Simulation summary

formula	space group	theory	calculated direct band gap [eV]
tetragonal Mg4P2O	I4/mmm	r²SCANh	2.894